First-principles data

When [WOF₆]²⁻ in aqueous solution (pentagonal bipyramidal, S = 0) is calculated with ωB97M-V/SMD//B3LYP-D4 with 12 explicit outer waters, the total charge on the outer waters from IAO population analysis is -0.34 e. We ran r2SCAN+rVV10//rev-vdW-DF2 on the splitting of Al(CH₃O)(CH₃)* into Al(CH₃O)* and CH₃* on the Al₃Ta(110) surface with aluminum as the outermost layer (remark: this method puts whole depositions too far uphill) and found that its ΔE_r (each adsorbed species calculated separately) is 1.09 eV. When SiH₂Cl_ad → SiHCl_ad + H_ad on IrSi (011) (Si-terminated, axes b < a < c) is calculated with rev-vdW-DF2, the Si-H bond length in the transition state (breaking bond) is 2.30 Å, the magnitude of the imaginary frequency at the transition state in the rigid-slab approximation is 359 1/cm, the total net Bader charge of the adsorbed species in the TS geometry is 0.63 e and the zero-point energy contribution to the forward activation barrier is -0.04 eV. We ran transition-state theory on HSE06-D3(BJ)//r2SCAN+rVV10 with a ωB97M-V cluster correction on the etch step (*O)2SiCl2 + HF(g) → (*O)SiCl2F + *OH (HF breaking the Si-O back bond) on hydroxylated α-quartz SiO₂(0001) (9.7 geminal silanols/nm²) (supercell cross-section 1.44 nm²) (remark: r2SCAN+rVV10 missed its lab check on barriers) and found that its log10 of the reaction rate per free site in s⁻¹ from the gas phase at 1 Torr and 25 °C is -18.0, its log10 of the reaction rate per free site in s⁻¹ from the gas phase at 1 Torr and 250 °C is -9.3, its log10 of the reaction rate per free site in s⁻¹ from the gas phase at 1 Torr and 600 °C is -4.6, its common logarithm of the rate coefficient in s⁻¹ for crossing the barrier from the adsorbed state at 25 °C is -14.6, its common logarithm of the rate coefficient in s⁻¹ for crossing the barrier from the adsorbed state at 250 °C is -3.0 and its common logarithm of the rate coefficient in s⁻¹ for crossing the barrier from the adsorbed state at 600 °C is 3.1. We ran rev-vdW-DF2 on NH₂N* dissociation to NHN* + H* at the (211) surface of iridium and found that its N-H bond length in the transition state (breaking bond) is 1.47 Å, its magnitude of the imaginary frequency at the transition state in the rigid-slab approximation is 1042 1/cm, its total net Bader charge of the adsorbed species in the TS geometry is -0.34 e and its zero-point energy contribution to the forward activation barrier is -0.20 eV. When S on Si's site next to interstitial H in diamond cubic Si (Fd-3m) (charge +1, C3v symmetry, local vibrational mode: the highest of 2, mainly a stretch of Si-H) is calculated with r²SCAN, the ν_harm is 1977 1/cm, the harmonic frequency calculated in the 64-atom host supercell with one k-point is 1966 1/cm, the harmonic vibrational frequency of the deuterated defect (H → D) is 1420 1/cm and the ω_harm (²⁸Si → ³⁰Si at one Si 1.51 Å from defect H) is 1976 1/cm. When the isolated neutral Si–Ti diatomic system (lowest state found, φ defined by V(r) = (Z_1Z_2e²/4πε_0r)φ(r)) is calculated with scalar-relativistic r2SCAN (remark: not checked against measurements), the φ(r = 0.15 Å) is 0.362, the φ(r = 0.2 Å) is 0.276, the φ(r = 0.25 Å) is 0.219, the φ(r = 0.3 Å) is 0.180, the φ(r = 0.35 Å) is 0.144 and the φ(r = 0.4 Å) is 0.115. When an F atom (in C5HF6O2; bonded to C; one of 6 alike) of reacted hexafluoroacetylacetone (enol) (split into C5HF6O2 (on Ga) and H (on O)) on amorphous InGaZnO₄ bearing 6.9 OH groups per square nanometer (0.86 nm⁻² coverage) is calculated with HSE06 ΔSCF on r2SCAN+rVV10 geometries (remark: not checked against measurements; one small patch, and a learned potential made the glass; the surface is metastable, as it has a lower form; other products may be lower), the ΔE_B(F 1s) vs. Hhfac(g) (F bound to C, 1.35 Å from its heavy neighbor) is -0.91 eV. When the etch step (*Ge)(*GeH)(*Si)SiF + HF(g) + H2O(g) → (*Ge)(*Si)SiF2 + *GeH2 + H2O(g) (HF breaking the Si-Ge dimer bond, with H2O as the proton's relay) on Si₀.₅Ge₀.₅(100)-(2×1) slab with every dimer atom bonded to a single H (reactant-state bonds at one Si centre: r(Si–F) = 1.61 Å, r(Si–Si) = 2.36 Å, r(Si–Ge) = 2.39/2.45 Å, cell area = 1.22 nm²) is calculated with rev-vdW-DF2//r2SCAN+rVV10 (remark: r2SCAN+rVV10 missed its lab check on barriers; a higher saddle may lie on the way; a lower path may exist; one random arrangement of the alloy; the saddle covers only a later part of the step; the saddle covers only part of the step), the reverse barrier height referenced to the adsorbed products is 1.56 eV. When Ru impurity in Ti₅Si₃ (pentatitanium trisilicide) (P6₃/mcm) (rich conditions defined by equilibrium with the elemental solids or by vacancy formation energies falling to zero, other intermetallic or compound phases disregarded) is calculated with optB86b-vdW on r2SCAN geometries (remark: the same calculation in r2SCAN missed its lab check), the Ti-rich equilibrium activation enthalpy of diffusion via V_Ti, with its most stable site as the zero of energy is 5.99 eV and the equilibrium activation energy for diffusion by the Ti vacancy mechanism, relative to its most stable site (Si-rich limit) is 4.39 eV. We ran r2SCAN+rVV10 on a 2-atom Ta cluster on bare NiSi(010), in the setting Pnma, whose b is the shortest axis (lowest form found, including any reaction with the surface) (remark: this method missed its lab check; may include a change of the surface itself; it reacts with the surface, and a lower structure may well be missing; the thin slab distorts; the surface is metastable, as it has a lower form) and found that its binding energy per atom relative to isolated adatoms (positive = bound) is 0.13 eV, its energy per atom above the bulk-metal reference is 0.38 eV and its cohesive energy per atom of the adsorbed cluster, including its bonding to the surface, vs. free atoms (positive = bound) is 7.92 eV. When the reaction OSiO* → SiO* + O* on Si-terminated tetragonal WSi2(112) is calculated with r2SCAN+rVV10//rev-vdW-DF2 (remark: the same calculation in rev-vdW-DF2 missed its lab check; the surface itself rearranges), the intrinsic activation energy of the surface step, from the adsorbed reactant is 0.98 eV. We ran harmonic transition-state theory on rev-vdW-DF2 on the reaction cyclo[C(CH2CH3)CH2CH2CHCH]* → EtCpH* + H* on Al-terminated RuAl(100) (EtCpH: 1-ethylcyclopentadiene) (remark: this method missed its lab check on barriers) and found that its decadic logarithm of the forward rate coefficient in s⁻¹ at 200 °C is 1.5, its decadic logarithm of the forward rate coefficient in s⁻¹ at 300 °C is 3.4, its decadic logarithm of the forward rate coefficient in s⁻¹ at 400 °C is 4.8 and its log10 of the reverse rate coefficient in s⁻¹ per surface site at 300 °C, for unit coverages of the reacting species is 4.2. When individual Ag atom on a free-standing 1H-WS₂ membrane with a single-atom W vacancy is calculated with rev-vdW-DF2 on r2SCAN+rVV10 geometries (remark: not checked against measurements; leaving the opening costs more), the activation energy for penetration of the sheet from the site where it lands is 0.02 eV. When a Zn atom (bonded to 5 O; 2.44 Å from the defect) at interstitial H (charge +1; as a hydroxyl; nearest metals Ga at 2.2 Å, Zn at 2.4 Å, Zn at 2.5 Å, Zn at 2.6 Å and Ga at 2.7 Å) in amorphous oxide of Ga and Zn in the atomic ratio 1:1 is calculated with r²SCAN (remark: such values missed their lab check; a learned potential made the glass), the ⁶⁷Zn quadrupolar coupling constant C_Q is 12.3 MHz and the asymmetry η_Q of the quadrupole coupling tensor is 0.77. We ran ωB97M-V/C-PCM//B3LYP-D4 on F⁻-induced Ge-Si bond rupture with NH₄⁺ present in the GeH₂(SiH₃)-SiH₃ cluster model of SiGe in aqueous media (direct mechanism with no adduct intermediate, 3 additional explicit waters, preformed etchant complex at 1 mol/L) (remark: this method missed its lab check; the change with temperature is unreliable; ωB97M-V's barriers for Ge and SiGe are far above those from measured etch rates) and found that its log10 of the reaction rate per bond in 1/s from the Eyring equation at 80 °C with the preassociated etchant complex at 1 M is -13.9. We ran GGA-PBEsol on a single Cu adatom on two layers of pseudomorphic Nb on W(110) (remark: the same calculation in r2SCAN+rVV10 missed its lab check on metal adatoms; the added element's arrangement is assumed) and found that its E_ad, free-atom reference (negative for exothermic adsorption) is -3.727 eV. When the reaction Si-N + H2 → Si-H + H-N of one molecule with one Si-N bond in amorphous SiOCN network in which 11% of the atoms are hydrogen (simulation cell Si₄₀O₄₀N₁₈C₁₀H₁₄) (one reaction site chosen for a low transition state: 1.73 Å bond, attacked Si with 2 O, 1 N and 1 C nearest neighbors, leaving N 3-fold coordinated by Si at 107° and 135° to the bond) is calculated with r2SCAN on r2SCAN+rVV10 geometries (remark: not checked against measurements; the glass is a bond-switching model), the pre-reactive complex energy relative to the separated reactants (free molecule and empty glass) is -0.04 eV. When the rupture of the Si–N linkage of Si(OH)₃–NH₂ (a molecular model of silicon nitride) by H₃PO₄ and H₃O⁺ acting together in water (explicit solvation by 3 extra waters, 1 molar etchant in preassociated form, associative channel) is calculated with ωB97M-V/SMD//B3LYP-D4 (remark: this method missed its lab check; the change with temperature is unreliable; ωB97M-V's Si-N barriers are far below those from measured etch rates), the ΔG‡(80 °C, largest rise from reactants or any earlier minimum) is 22.5 kJ mol⁻¹, the log10 of the reaction rate per bond in 1/s from the Eyring equation at 80 °C with the preassociated etchant complex at 1 M is 9.5, the ΔG‡(160 °C, largest rise from reactants or any earlier minimum) is 21.4 kJ mol⁻¹ and the log10 of the reaction rate per bond in 1/s from the Eyring equation at 160 °C with the preassociated etchant complex at 1 M is 10.4. We ran LC-ωPBE-D3(BJ)/SMD//B3LYP-D4 with no outer waters on the aqueous conversion of [Ti(C6H8N3O2)(OH)3] (distorted octahedral, singlet, ligand bound by 1 amine N, 1 carboxyl O and 1 ring N, protonated at ring N) to [Ti(C6H8N3O2)(OH)3(H2O)] (octahedral, singlet, ligand bound by 1 amine N and 1 carboxyl O, protonated at ring N) (balanced by liquid water; ligand, in any protonation state: L-histidinate) (remark: not checked against measurements) and found that its standard free energy change ΔG° at 25 °C is 28.5 kJ mol⁻¹. We ran GGA-PBEsol on planar-constrained hexagonal h-AlN with 16.7% of the cations replaced by B (epitaxial constraint: wurtzite-phase (0001), biaxial strain -2%, single quasirandom configuration, Al₄₀B₈N₄₈) (remark: not checked against measurements) and found that its a is 2.964 Å and its unit-cell edge c is 5.064 Å. We ran DD-PBE0 on an intact O₂ molecule in the interstitial space of amorphous In–Ga–Zn oxide (In/Ga/Zn = 1/3/2) (void-adjacent site whose q = 0 configuration is triplet O₂ with neither O metal-bound) (remark: a learned potential made the glass; not checked against measurements, and a related check on crystals missed; one site in one model) and found that its (0/2-) transition level below the conduction band is 1.20 eV, its (0/1-) acceptor level below the conduction band is 1.17 eV and its (1-/2-) double acceptor level below the conduction band is 1.22 eV. When a vacancy of C next to a vacancy of C in 3C-SiC (F-43m) (3C polytype, charge +1, spin 1/2, about Cs symmetry, nucleus: Si with 4 C at 1.88 to 1.92 Å, 3.1 Å from the atom with the most spin, mean of 2 alike) is calculated with PBEsol on HSE06 geometries (remark: the isotropic part lacks core polarization), the ²⁹Si isotropic hyperfine coupling constant is -6.66 MHz and the anisotropic part b of the silicon-29 hyperfine interaction (where A∥ = a + 2b) is -0.57 MHz. We ran rev-vdW-DF2//r2SCAN+rVV10 on tricarbonyl(2,3-dimethylbutadiene)ruthenium adsorbed on a full inhibitor layer of 3-hexyne (bound by hexyne → C6H9* + ½ H2; 2.8 per nm²), less one molecule per cell, on TiN(100) (clean surface) (simulation cell cross-section 1.78 nm²) (remark: not checked against measurements; its electronic state is in doubt; the adsorbed precursor has a lower state, perhaps behind a barrier) and found that its E_ads of the molecule (negative = bound) is -0.76 eV.